Computed values

| Crystal | Symmetry | Method | Result |
|---|---|---|---|
| germanium containing 10^20.62 gallium atoms per cm³ and grown at 900 °C | - | r2SCAN | common logarithm of the number of holes per cubic centimeter 20.62; log₁₀ solid solubility (cm⁻³) 20.94 |
| MgBi | #166 | DFT-r2SCAN | formation energy -0.22 eV/atom |